Task: estimate the r2SCAN meta-GGA result for a substitutional antimony impurity at the indium site (Sb_In) in zincblende InP (net charge +2 e).
Answer: off-centre shift of antimony relative to the lattice site 0.00 Å